Al₂Pd (Fm3̄m, no. 225), type: rutile by MS2 -> relative total energy ΔE of the rutile structure 342 meV per atom